First-principles data

gaseous MgCp(CF3)⁻ (doublet, anion of: (cyclopentadienyl)(trifluoromethyl)magnesium) was studied in ωB97X-D3(BJ), where its shortest Mg-C distance (center to ligand) equals 2.245 Å, its longest Mg-C distance (center to ligand) equals 2.491 Å and its C-Mg-Cp angle equals 118 degrees.